Al2B6Mg [P6/mmm] / r2SCAN / net spin moment 0.00 μ_B/atom
AuPrSb2 [P4/nmm] / r2SCAN+rVV10 (remark: 4f moments left out) / net spin moment 0.00 μ_B/atom
AgO2Rb3 [Ibam] / r2SCAN / net spin moment 0.00 μ_B/atom
Na3TaO4 (sodium orthotantalate) [P2/c] / r2SCAN / net spin moment 0.00 μ_B/atom
LiBeF3 [P-421c] / r2SCAN+rVV10 / net spin moment 0.00 μ_B/atom
Zn2BeO3 [Cmc21] / HSE06 / net spin moment 0.00 μ_B/atom
GeMg4S5 [I4] / r2SCAN / net spin moment 0.00 μ_B/atom
Sn3Sr [I4mm] / r2SCAN / net spin moment 0.00 μ_B/atom